Calculated properties

Ni4Au2Si7 (C2/m), (010) surface, ending in Ni4Au2Si7 over Ni4Au2Si7 / DFT (r2SCAN) / mean tensile surface stress (τ$_{11}$ + τ$_{22}$)/2: 1.7 N/m